Simulation summary

compound; symmetry; theory; magnitude of the valence-band spin splitting [meV]; valence-band linear Rashba/Dresselhaus spin-splitting coefficient [eV Å]; conduction-band spin splitting [meV]; CB spin-splitting coefficient α [eV Å]
Ac2 Br1 N1 S1; C2/m; r²SCAN + spin-orbit coupling; 0.00; 0.00; 0.00; 0.00